Within HSEsol, NiPdCo₆ (space group P3m1) (remark: doubtful: the run may have ended in a false, metastable or unconverged electronic or spin state) is found to have a N(E) within ~0.2 eV of E_F of 0.336 states/eV per atom, a degree of spin polarisation around E_F of -39.30 % and a largest atomic spin magnetic moment of 2.153 μ_B.
tricopper germanide (space group I4/mmm) was studied in PBEsol, where its N(E) within ~0.2 eV of E_F equals 0.261 states/eV per atom and its mean Fermi speed equals 8.470 10⁵ m/s.
Within r2SCAN, the PdRuAs (110) surface (space group F4̄3m) (12.1 Å film) is found to have a N(E) within ~0.2 eV of E_F of 0.639 states/eV per atom.
Within HSE06, the (100) surface of BaPdAlSi2 (space group I-4m2) (8.6 Å film) is found to have a N(E) within ~0.2 eV of E_F of 0.290 states/eV per atom.
Within HSE06, the InY₂La (100) surface (space group I4̄m2) (4.8 Å film) is found to have a N(E) within ~0.2 eV of E_F of 0.801 states/eV per atom.
Within LDA, the Nb₂HfC₃ (101̄0) surface (space group P3̄m1) (8.3 Å film) is found to have a N(E) within ~0.2 eV of E_F of 0.369 states/eV per atom.
the AuYSi (112̄0) surface (space group P6̄m2) (8.5 Å film) was studied in r²SCAN+SOC, where its N(E) within ~0.2 eV of E_F equals 0.456 states/eV per atom.
the Al₂NiRhLa (100) surface (space group P4/nmm) (6.4 Å film) was studied in BEEF-vdW (remark: doubtful), where its N(E) within ~0.2 eV of E_F equals 0.774 states/eV per atom.
Zr₂Hf₂N₃ (space group C2/m) was studied in HSE12s+SOC, where its N(E) within ~0.2 eV of E_F equals 0.333 states/eV per atom.
Within r2SCAN, InAl3N2P2 (space group P3m1) is found to have a N(E) within ~0.2 eV of E_F of 0.074 states/eV per atom, an isotropic shear modulus μ (Hill approximation) of 52.04 GPa, an E_VRH of 135.0 GPa, an elastic tensor component C11 of 167.8 GPa, an elastic tensor component C12 of 74.43 GPa and an elastic tensor component C13 of 67.55 GPa.
Within LDA, vanadium tetraphosphide (space group C2/c) is found to have a N(E) within ~0.2 eV of E_F of 0.476 states/eV per atom.
Within optB86b-vdW, Al₃Au₂NiZrSc₂ (space group Amm2) is found to have a N(E) within ~0.2 eV of E_F of 0.466 states/eV per atom.
The (100) surface of V7Sn (space group I4/mmm) (4.3 Å film) was studied in r²SCAN+SOC, where its N(E) within ~0.2 eV of E_F equals 1.050 states/eV per atom.
the Ga₂Zn₂Y (100) surface (space group P4/nmm) (8.1 Å film) was studied in r2SCAN, where its N(E) within ~0.2 eV of E_F equals 0.410 states/eV per atom.
Within r2SCAN, the Cu₂Pt₂Y (100) surface (space group I4/mmm) (7.5 Å film) is found to have a N(E) within ~0.2 eV of E_F of 0.310 states/eV per atom.
the Ru₄CrTi₃ (110) surface (space group P4/mmm) (8.6 Å film) was studied in r2SCAN, where its N(E) within ~0.2 eV of E_F equals 0.789 states/eV per atom, its degree of spin polarisation around E_F equals 16.56 % and its largest atomic spin magnetic moment equals 3.206 μ_B.
Within HSE06, a (110)-oriented film of Mn₃MoTi₂ (about 8 Å thick, with Re for the outermost Mn) is found to have a N(E) within ~0.2 eV of E_F of 0.538 states/eV per atom.
Within HSE12s, the TiZrSi (001) surface (space group I4/mmm) (14.7 Å film) is found to have a N(E) within ~0.2 eV of E_F of 0.776 states/eV per atom.
The (010) surface of CrCo5 (space group Amm2) (6.1 Å film) was studied in PBEsol (remark: doubtful), where its N(E) within ~0.2 eV of E_F equals 1.375 states/eV per atom, its degree of spin polarisation around E_F equals -28.04 % and its largest atomic spin magnetic moment equals 1.908 μ_B.
the Fe₄MoV₅ (110) surface (space group P4/mmm) (6.2 Å film) was studied in PBEsol, where its N(E) within ~0.2 eV of E_F equals 0.982 states/eV per atom and its largest atomic spin magnetic moment equals 0.000 μ_B.
A (100) film of EuZnSbF (about 8 Å thick, with Bi for the outermost Sb) was studied in PBEsol (remark: doubtful), where its N(E) within ~0.2 eV of E_F equals 0.633 states/eV per atom.
Within HSE06, the Co₂Fe (110) surface (space group C2/m) (13.6 Å film) is found to have a N(E) within ~0.2 eV of E_F of 0.335 states/eV per atom, a degree of spin polarisation around E_F of -14.33 % and a largest atomic spin magnetic moment of 3.345 μ_B.
Within r2SCAN, the TlU₂Se₆ (100) surface (space group Immm) (3.9 Å film) is found to have a N(E) within ~0.2 eV of E_F of 0.400 states/eV per atom, a degree of spin polarisation around E_F of 48.19 % and a largest atomic spin magnetic moment of 2.226 μ_B.
A freestanding sheet of CoMnS₂ (space group P4̄m2) (3 layers) was studied in rev-vdW-DF2, where its N(E) within ~0.2 eV of E_F equals 0.694 states/eV per atom.